Simulation summary

- Tl₂HSeBr [P2₁/m, #11], +2.4% biaxial strain in the (001) plane, other dimensions held: r2SCAN+rVV10 total energy per atom referenced to zero strain 3.811 meV/atom, average in-plane normal stress (+ tensile, − compressive) 0.881 GPa
- hexagonal HgO, +4.5% biaxial strain in the (11-20) plane: rVV10 total energy per atom referenced to zero strain 12.83 meV/atom, average in-plane normal stress (+ tensile, − compressive) 2.610 GPa
- rhombohedral Sb₂Te₃ [R3̄m, #166], -1.6% uniaxial strain along [1-100]: MACE-MPA-0+D3(BJ) (machine-learned potential) total energy per atom referenced to zero strain 0.901 meV/atom, tension-positive uniaxial stress -0.568 GPa
- ordered Cd₀.₂₅Zn₀.₇₅Se₀.₇₅Te₀.₂₅ [Pmm2, #25], -1.2% uniaxial strain along [010]: r2SCAN-L total energy per atom referenced to zero strain 0.930 meV/atom, tension-positive uniaxial stress -0.761 GPa
- ZnIn₂SnN₄ [I4̄, #82], +6.75% shear strain between [100] and [001]: PBEsol+D3(BJ) total energy per atom referenced to zero strain 17.34 meV/atom, shearing stress 5.689 GPa
- alpha-SnS, +2% uniaxial strain along [001]: optPBE-vdW total energy per atom referenced to zero strain 0.478 meV/atom, tension-positive uniaxial stress 0.299 GPa
- Mn₂Ge [P6₃/mmc, #194], +1% biaxial strain in the (0001) plane, other dimensions held: HSE06 (remark: doubtful) total energy per atom referenced to zero strain 1.902 meV/atom, average in-plane normal stress (+ tensile, − compressive) 1.560 GPa
- BeO [P42/mnm], +2.4% biaxial strain in the (100) plane, other dimensions held: PBEsol+D3(BJ) total energy per atom referenced to zero strain 12.53 meV/atom, average in-plane normal stress (+ tensile, − compressive) 11.60 GPa
- β-PbO₂, -0.75% uniaxial strain along [100]: r2SCAN+rVV10 (remark: doubtful: the cells may differ in a second way, such as a distortion that only some of them made, so their differences needn't come from the stated change) total energy per atom referenced to zero strain -0.384 meV/atom, tension-positive uniaxial stress -0.029 GPa
- InGaZnO4 [R3m], -1.5% uniaxial strain along [11-20]: PET-OMat-S (machine-learned potential) total energy per atom referenced to zero strain 1.336 meV/atom, tension-positive uniaxial stress -2.340 GPa
- ordered Hf₀.₅Zr₀.₅S₁.₅Se₀.₅ [Pm, #6], -2% uniaxial strain along [001]: PET-OMat-S+D3(BJ) (machine-learned potential) total energy per atom referenced to zero strain 3.257 meV/atom, tension-positive uniaxial stress -2.357 GPa
- ZnAlBO4 [I-4], +0.8% biaxial strain in the (001) plane: PBEsol total energy per atom referenced to zero strain 0.733 meV/atom, average in-plane normal stress (+ tensile, − compressive) 1.458 GPa
- Li₄CuNBrCl [Imm2, #44], +0.5% biaxial strain in the (010) plane: PET-OMat-S+D3(BJ) (machine-learned potential) total energy per atom referenced to zero strain 0.363 meV/atom, average in-plane normal stress (+ tensile, − compressive) 0.712 GPa
- AcCuTeO6 [P312], +2.4% shear strain between [11-20] and [0001]: MACE-MPA-0 (machine-learned potential) total energy per atom referenced to zero strain 1.217 meV/atom, shearing stress 1.147 GPa
- V2Ru3Zn [P4/mmm], -2.4% uniaxial strain along [001], other dimensions held: HSE12 total energy per atom referenced to zero strain 9.474 meV/atom, tension-positive uniaxial stress -9.898 GPa
- Cs₂TiBr₅I [I4mm, #107], +1% biaxial strain in the (110) plane: optPBE-vdW total energy per atom referenced to zero strain 0.247 meV/atom, average in-plane normal stress (+ tensile, − compressive) 0.157 GPa
- AlAsO₄ [I4̄, #82], +1% biaxial strain in the (001) plane: PBEsol total energy per atom referenced to zero strain 0.306 meV/atom, average in-plane normal stress (+ tensile, − compressive) 0.321 GPa
- Al₄NAs₃ [Amm2, #38], +3% biaxial strain in the (010) plane, other dimensions held: GFN1-xTB (tight binding) (remark: doubtful: it relaxed to a cell whose proportions differ from the given one's by over 8%) total energy per atom referenced to zero strain 10.57 meV/atom, average in-plane normal stress (+ tensile, − compressive) 2.812 GPa
- ordered In₀.₂₅Al₀.₅Ga₀.₂₅As₀.₅Sb₀.₅ [Pm, #6], +1.5% biaxial strain in the (010) plane: PBEsol total energy per atom referenced to zero strain 4.093 meV/atom, average in-plane normal stress (+ tensile, − compressive) 1.601 GPa
- tetragonal SiS₂ [I4̄2d, #122], +1.6% biaxial strain in the (001) plane: PET-OMat-S (machine-learned potential) total energy per atom referenced to zero strain 0.793 meV/atom, average in-plane normal stress (+ tensile, − compressive) 0.351 GPa
- BaSnF6 [R-3m], +2% uniaxial strain along [11-20]: PBEsol+D3 total energy per atom referenced to zero strain 1.239 meV/atom, tension-positive uniaxial stress 1.208 GPa
- YAl₃O₆ [R3, #146], +1.5% uniaxial strain along [0001]: WC total energy per atom referenced to zero strain 1.816 meV/atom, tension-positive uniaxial stress 4.001 GPa
- BiRhI6 [C2], -1.5% uniaxial strain along [100]: r2SCAN+D3(BJ) total energy per atom referenced to zero strain 0.662 meV/atom, tension-positive uniaxial stress -0.368 GPa
- ordered Ga₀.₅Al₀.₅Sb [P3m1, #156], -1% uniaxial strain along [0001]: PET-OMAD-S+D3(BJ) (machine-learned potential) total energy per atom referenced to zero strain 0.851 meV/atom, tension-positive uniaxial stress -0.970 GPa